Calculated properties

Formula  Case  Method  Remark  Result
clean (10-10) surface of AlN  reaction Mg(C5H5)2(g) → MgC5H5* + C5H5* (dissociative adsorption; MgC5H5 goes to the Al atom and C5H5 to the N atom) at two top atoms that face each other across a trough (bare Al and bare N), 1.23 nm² surface cell  r²SCAN+rVV10  crowded by its periodic images; the saddle covers only part of the step  zero-point energy correction to the activation energy from the adsorbed state -0.04 eV; zero-point vibrational contribution to the energy of the activated complex, relative to the separated reactants -0.05 eV
α-cristobalite SiO2(101) with 4.9 single silanols per nm²  reaction O-V(C5H5)* + H2O → O-V(OH)* + CpH (co-reactant's ligand exchange; following O-H* + VCp2 → O-V(C5H5)* + CpH; the grafted V is bonded to one O and one OH of the surface), 1.63 nm² cell  r²SCAN+rVV10  -  zero-point energy correction to the activation energy from the adsorbed state -0.14 eV; zero-point vibrational contribution to the energy of the activated complex, relative to the separated reactants -0.02 eV; ZPE contribution to the adsorption energy of the precursor state before reaction 0.11 eV; ΔZPE of reaction (separated reactants → separated products) 0.02 eV
otherwise clean Ge(001)-2×1  reaction Ga(CH3)2* → GaCH3* + CH3* (decomposition of an adsorbed fragment; the group's CH3 moves to a surface Ge atom that is three or more bonds from its site, and its Ga atom bonds to a surface Ge atom that is bonded to its site) at neighbouring atoms of two dimers in one row (Ge-Ga(CH3)2 and Ge-CH3), 2.56 nm² cell  r²SCAN+rVV10  the surface rearranged as it relaxed  zero-point energy correction to the activation energy -0.01 eV; zero-point vibrational energy (ZPVE) correction to the reaction energy 0.03 eV
OH/H-terminated Si(100)-(2×1) (one of each per dimer, all OH on the same side of the dimer row)  reaction O-H* + O-Zr(C5H5)(NMe2)2* → (O)2Zr(C5H5)(NMe2)* + HNMe2 (later ligand exchange; following O-H* + ZrCp(NMe2)3 → O-Zr(C5H5)(NMe2)2* + HNMe2; the grafted Zr is bonded to one O of the surface), 1.18 nm² supercell  r²SCAN+rVV10  -  ZPE correction to the activation barrier 0.04 eV
pristine TiN(100) surface  reaction ZnEt* → Zn* + Et* (further dissociation; following ZnEt2 → ZnEt* + Et*; the grafted Zn is bonded to one N of the surface), 1.16 nm² surface cell  r²SCAN+rVV10  -  zero point energy correction to the activation barrier from the path's start -0.02 eV
otherwise clean GaAs(111)B-2×2  reaction C(CH3)3* → H* + CH2C(CH3)2(g) (β-hydride elimination; the group's β H atom goes to the As atom that bore the alkyl) at two atoms of one trimer (As-C(CH3)3 and bare As), 1.66 nm² surface cell  r²SCAN+rVV10  other bonds change too  zero point energy correction to the activation barrier from the path's start -0.22 eV
hydroxylated monoclinic HfO2(-111) surface bearing 2.3 terminal OH and 2.3 bridging OH per nm²  reaction O-H* + O-Mg(OH)* → (O)2Mg* + H2O (condensation; following O-H* + MgCp2 → O-Mg(C5H5)* + CpH and then O-Mg(C5H5)* + H2O → O-Mg(OH)* + CpH; the grafted Mg is bonded to two O and one OH of the surface), 1.31 nm² supercell  r²SCAN+rVV10  -  ZPE correction to the activation barrier -0.13 eV; zero-point correction to the reaction energy to the separated products -0.11 eV
(0001) surface of β-Si3N4 terminated by Cl (6.0 nm⁻²) and NH (6.0 nm⁻²)  etch step (*N)2(*NH)SiCl + HF(g) + NH3(g) → (*N)2SiClF + *NH2 + NH3(g) (HF breaking the Si-N back bond (to *NH), with NH3 as the proton's relay), 1.50 nm² surface cell  r²SCAN+rVV10  other bonds change too; the saddle may be that of another motion  zero-point correction to the activation barrier (from an intermediate) 0.02 eV; zero-point energy difference, transition state minus isolated reactants 0.18 eV
otherwise bare InAs(110)  reaction H2(g) + CH3* → H* + CH4(g) (exchange with a surface group; the molecule's H atom bonds to the surface group's C atom, and the rest of the molecule stays on the surface) at a surface In atom, neighbouring As capped by H, 1.57 nm² simulation cell  r²SCAN+rVV10  -  zero-point energy correction to the activation energy from the adsorbed state 0.00 eV; zero-point vibrational contribution to the energy of the activated complex, relative to the separated reactants 0.06 eV; ZPE contribution to the adsorption energy of the precursor state before reaction 0.05 eV; ΔZPE of reaction (separated reactants → separated products) 0.14 eV
clean (10-10) surface of GaN  reaction N2H4(g) → N2H3* + H* (dissociative adsorption; N2H3 goes to the Ga atom and H to the N atom) at two top atoms that face each other across a trough (bare Ga and bare N), 1.32 nm² surface cell  r²SCAN+rVV10  -  zero-point energy correction to the activation energy from the adsorbed state -0.13 eV; zero-point vibrational contribution to the energy of the activated complex, relative to the separated reactants -0.04 eV; ZPE contribution to the adsorption energy of the precursor state before reaction 0.08 eV; zero-point energy correction to the reaction energy from the separated reactants to the product 0.07 eV